{"formula": "GeS2 with an amorphous structure", "case": "reaction S-S + HCl → S-Cl + H-S of one molecule with one S-S bond, at one 2.06 Å bond picked for a low transition state, with the attacked S bonded to 1 S and 1 Ge, and the leaving S to 2 S at an angle of 107° to the bond, at the transition state", "xc": "r2SCAN+rVV10", "remark": "a learned potential made the glass; the highest of 3 saddles; a higher saddle may lie on the way", "Bader charge of the attacked S [e]": -0.26, "Bader charge of the leaving S [e]": 0.24, "Bader charge of the molecule's Cl [e]": -0.62, "Bader charge of the transferred H [e]": 0.19}